Task: estimate the scalar-relativistic CCSD(T) result for a single gas-phase pair of neutral Ti and Ge atoms (lowest state found, head-on (180° c.m. scattering), c.m. energies) (remark: not checked against measurements; less sure, as one determinant describes the pair poorly).
Answer: distance of closest approach at 30 eV 1.278 Å

Q: What does B3LYP-D4/C-PCM give for the intermediate in the aqueous cleavage of the Si-H bond of SiH2(SiH3)-H (a cluster model of silicon) by F⁻ (3 further explicit waters, etchant at 1 mol/L, associative path; at this point: adduct)?
A: The Si–H distance to the leaving group is 1.561 Å, the Si-F bond length (entering group) is 1.914 Å and the angle between the newly formed bond and the leaving-group bond is 179 degrees.

Q: What does r2SCAN give for an O atom (bonded to 2 Ga and 1 Zn; 3.24 Å from the defect) at interstitial H (charge +1; as a hydroxyl; nearest metals Zn at 2.6 Å, In at 2.6 Å, In at 2.7 Å, Ga at 3.3 Å and Ga at 3.6 Å) in low-density amorphous structure of InGaZnO4 at 4.75 grams per cubic centimetre (remark: such values missed their lab check; a learned potential made the glass; includes a lasting rearrangement of the glass)?
A: The ¹⁷O quadrupole coupling constant (C_Q) is 5.88 MHz and the asymmetry parameter of the nuclear quadrupole interaction is 0.17.

Q: What does PW6B95-D3(BJ)//ωB97X-D3(BJ) give for the gas-phase reaction HN(CH3)2 + Si(NH2)4 → NH3 + Si(NH2)3(N(CH3)2) (second reactant: a molecular model of an amino group; surface modeled: silicon nitride) (remark: not checked against measurements)?
A: The H(products) − H(reactants) at 298 K is 2.0 kJ mol⁻¹.

Q: What does detailed balance with unit sticking on RPBE//rev-vdW-DF2 give for AlH2I adsorbed on Al-terminated Al3Ti(110) (remark: the same calculation in rev-vdW-DF2 missed its lab check on binding energies)?
A: The log10(kd/s⁻¹) for desorption at 200 °C is 2.2, the log10(kd/s⁻¹) for desorption at 300 °C is 4.9 and the log10(kd/s⁻¹) for desorption at 400 °C is 6.7.

Task: estimate the HSE06 result for ruthenium on the indium site (Ru_In) in indium aluminum arsenide (In3AlAs4) (P-43m) (ordered phase of the alloy) (remark: a lower state may be missing).
Answer: ZPL energy for hole capture by the 0 charge state 0.59 eV, reorganization energy for hole capture by the q = 0 defect 0.23 eV, average vibrational quantum for hole capture by a center of charge 0 23 meV, lower bound on the electron–phonon coupling strength (Huang–Rhys S) for hole capture at defect charge 0 10.0, classical energy barrier for hole capture by multiphonon emission at charge 0 0.14 eV and luminescence band maximum for radiative capture of a hole by the defect with charge 0 0.36 eV

Task: estimate the HSE06 ΔSCF on r2SCAN+rVV10 geometries result for a C atom (in a molecule with no bond to the surface; bonded to 3 H and C; one of 4 alike) of intact adsorbed SiH3(NiPr2) on (101)-oriented α-cristobalite SiO2 with a single-silanol surface concentration of 4.9 × 10¹⁴ cm⁻² (θ = 0.61 nm⁻²) (remark: its lab check passed, but had no case like this).
Answer: C 1s binding energy (referenced to the vacuum level of the adsorbate-free surface, calibrated to one measured line) 290.29 eV

Task: estimate the ωB97X-D3(BJ) result for gaseous Fe(CO)4(NCMe) (name: (acetonitrile)tetracarbonyliron).
Answer: shortest central atom–ligand distance d(Fe–C) 1.786 Å, maximum Fe–C distance (central atom to ligand) 1.812 Å, iron–nitrogen distance 1.960 Å, smallest angle between two Fe–C bonds at the same Fe atom 91 degrees, largest C–Fe–C bond angle 120 degrees and C-Fe-N bond angle (min.) 89 degrees